Simulation summary

[PBEsol] ordered Sn0.8Ge0.2Te (I4): ΔHf = -0.24 eV per atom
[HSE06] CsI3Rb2 (P-3m1): ΔHf = -1.72 eV per atom